DFT results

Measurements on ZnS (sphalerite, F-43m) find a formation enthalpy of -206 kJ/mol, or -1.068 eV/atom (298 K). With r2SCAN, we obtain for zinc monosulfide (ZnS) (Pa-3) an enthalpy of formation of -0.83 eV atom⁻¹. Calculations on SrLa6Al2ThN6 (Amm2) with r2SCAN yield a V/N of 20.9 Å3/atom. Calculations on Sr4Au7 (R-3m) with r2SCAN+rVV10 yield a D$_{calc}$ of 9.99 g/cm3, an energy relative to competing phases of 35 meV per atom, an E$_{coh}$ of 3.86 eV atom⁻¹ and a DOS at E$_{F}$ of 0.41 per eV per atom. Calculations on B2 ruthenium monosilicide with r2SCAN+rVV10 yield a DOS at E$_{F}$ of 0.118 per eV per atom. Calculations on Li$_{2}$Sr$_{2}$Mg$_{2}$SiTe$_{3}$ (P-3m1) with r2SCAN yield a D$_{calc}$ of 3.82 g/cm3, an energy relative to competing phases of 45 meV per atom and an E$_{coh}$ of 3.36 eV atom⁻¹. Calculations on KMoO$_{3}$(OH) (P2$_{1}$/c) with r2SCAN yield a net magnetization of 0.00 μB/atom. With r2SCAN+rVV10, without spin-orbit coupling, over all directions, we obtain for LiMg2(OH)2F3 (P3m1) a m$_{e}$* of 0.93 m₀. With r2SCAN, we obtain for HfPdGe (F-43m) (elements: metals) (remark: another defect is cheaper) an E$_{form}$ of the lowest-energy stoichiometric antisite pair of 3.93 eV. Calculations on RbIn$_{2}$Te$_{4}$ (C2/m) with r2SCAN+rVV10 yield a compression modulus of 18 GPa. With r2SCAN, we obtain for AgBiCr4O14 (I4) an enthalpy of formation of -1.60 eV atom⁻¹. With r2SCAN, we obtain for CaTi$_{2}$O$_{4}$ (Cmcm) a shear modulus of 98 GPa and a tensile modulus of 252 GPa. With r2SCAN (on a learned potential's structures, which DFT didn't relax again where its forces were small, with any size correction from that potential's own relaxations), we obtain for In$_{2}$SiO$_{5}$ (C2/c) (ion: O, by: vacancy, directions: 1) (remark: here with no correction for the supercell's size) an activation energy for oxygen migration by the vacancy mechanism along the most favourable path of 0.80 eV. Calculations on Rb$_{2}$CaHgF$_{6}$ (P2$_{1}$/c) with HSE06 yield a calculated E$_{g}$ of 5.33 eV. Calculations on phosphorus substituting for sulfur in LiAgZnGaAlS$_{5}$ (P2$_{1}$) with the study of a defect (r2SCAN, along one configuration coordinate) yield a RT width of the acceptor PL band of 0.32 eV and a total Huang-Rhys (HR) factor of the defect centre of 8.4. Calculations on MnN (F-43m) with r2SCAN+rVV10 yield a V/N of 10.9 Å3/atom. With r2SCAN, we obtain for the (001) surface plane of ordered CaGe$_{0.25}$Si$_{0.75}$ (Pmm2) a specific surface energy of 0.54 J/m2. Calculations on Hg$_{5}$Cd$_{12}$GeSe$_{6}$S$_{12}$ (Cm) with r2SCAN+rVV10 yield a compression modulus of 52 GPa. With HSE06, we obtain for KTl3Cr2V2F12 (P-4m2) a calculated band gap with SOC of 2.11 eV. With r2SCAN, we obtain for CsTa₁₄Nb₄W₁₆S₄ (#123) a D$_{calc}$ of 14.41 g/cm3, an energy relative to competing phases of 40 meV per atom, an E$_{coh}$ of 7.42 eV atom⁻¹ and a DOS at E$_{F}$ of 0.59 per eV per atom. Calculations on Mg$_{20}$PdZr$_{9}$O$_{40}$ (C2/m) with PBE0 yield a V/N of 12.8 Å3/atom. With r2SCAN, with a whole hole, we obtain for Zn$_{20}$Ge$_{2}$Si$_{18}$AsN$_{39}$ (P1) (element: As, hole: whole) an As K-edge energy at the first inflection point (full core hole) of 11886.3 eV, an As K-edge first-peak energy with a full core hole of 11895.8 eV, a cross-section σ at the first arsenic K-edge NEXAFS peak with a full 1s hole of 0.0248 Mb and an energy of the strongest As K-edge peak (full core hole) of 11895.8 eV. Calculations on ThCuAu₈ (Cmcm, orthorhombic) with r2SCAN yield an enthalpy of formation of -0.28 eV atom⁻¹. As measured, Ga2Te3 (F-43m) has a cohesive energy of 3.04 eV per atom (heats of formation). As measured, Ga2Te3 (cubic, F-43m) has a density of 5.57 g/cm³ (298 K). With r2SCAN+rVV10, we obtain for gallium sesquitelluride (Ga$_{2}$Te$_{3}$) (Cc) a D$_{calc}$ of 5.56 g/cm3, an energy relative to competing phases of -4 meV per atom and an E$_{coh}$ of 3.10 eV atom⁻¹. With PBEsol, we obtain for MoP2 (Pm) a V/N of 16.0 Å3/atom. Calculations on In11IrSi12Se36 (P321) with HSE06+D3 yield a calculated E$_{g}$ of 1.60 eV. Calculations on Pt₂CuB (Cmcm, orthorhombic) with r2SCAN yield a V/N of 12.4 Å3/atom. Calculations on Pt$_{4}$Ga$_{2}$AlGe (Pmn2$_{1}$) with OFR2 yield a net magnetization of 0.00 μB/atom. Calculations on the (110) surface plane of ordered Mg$_{3.25}$Zn$_{1.75}$SbO$_{7}$F (I-42m) with r2SCAN (remark: may be polar) yield a specific surface energy of 1.45 J/m2. With r2SCAN, we obtain for WFeSi (Ama2) a site magnetic moment (max.) of 1.57 Bohr magnetons, a saturation magnetization of 0.00 T, an absolute DOS spin polarization at E$_{F}$ of 0.00 % and an energy by which FM order is favored over the best competing order of -8 meV per magnetic atom. Calculations on Ta36CdSi17C18 (P-6m2) with r2SCAN yield a V/N of 13.8 Å3/atom. Calculations on GeSbTe$_{2}$I (P321) with r2SCAN+rVV10 yield a shear modulus of 7 GPa and a tensile modulus of 19 GPa. With r2SCAN+U+rVV10, we obtain for CaMg$_{5}$Ni$_{2}$O$_{8}$ (I4/mmm) a V/N of 9.8 Å3/atom.